DFT results

According to DFT (r2SCAN), cubic NpAl3 (Pm-3m, cubic) has an average Bader charge of Np of 0.52 e and an average Bader charge of Al of -0.17 e.
According to DFT (r2SCAN), Sc2HfIr2 (P-3m1) (remark: metallic, and in good metals electrons carry most of the heat) has a κel at 300 K from the Wiedemann–Franz relation of 46 W m⁻¹ K⁻¹, a B/G of 2.55, a P-wave velocity VP of 4.46 km/s, a sound velocity vT (shear mode) of 2.26 km/s, an average speed of sound of 2.53 km/s, a Debye temperature of 279 K and a lower limit of lattice thermal conductivity of 0.68 W m⁻¹ K⁻¹.
At the r²SCAN+rVV10 level, monoclinic RbCeSiS4 (P21, monoclinic) shows a hull distance of 0.0 meV per atom, a cohesive energy of 4.86 eV per atom and a mass density of 3.45 g/cm3. As measured, RbCeSiS4 (orthorhombic) has a density of 3.434 g/cm³ (single crystal, calculated from X-ray cell).
At the DFT (r2SCAN) level, orthorhombic La2RhPt (Amm2, orthorhombic) shows an occupation n_5d per Pt atom of 8.9 and a barycentre of the filled part of the Pt 5d band referenced to the Fermi energy of -3.52 eV.